DFT results

* Si replacing Zn near the interface of an amorphous HfO$_{2}$ layer on amorphous InGaZn$_{4}$O$_{7}$, z = 2.3 Å into amorphous InGaZn$_{4}$O$_{7}$, with z = 0 at interface 1: r2SCAN meta-GGA (remark: one site in one model; shallow levels aren't counted) stable charge across the gap of amorphous InGaZn4O7 2 e
* O-vacancy defect near the interface of an amorphous Al$_{2}$O$_{3}$ film on amorphous InGaZn$_{4}$O$_{7}$, 0.2 Å from interface 1 in a-Al$_{2}$O$_{3}$, coordinated by 1 Al, 1 Ga and 2 Zn: r2SCAN meta-GGA (remark: one site in one model; shallow levels aren't counted; a nearby site is lower; a lower state of another sort isn't counted; a lower structure may be missing) stable charge across the gap of amorphous InGaZn4O7 2 e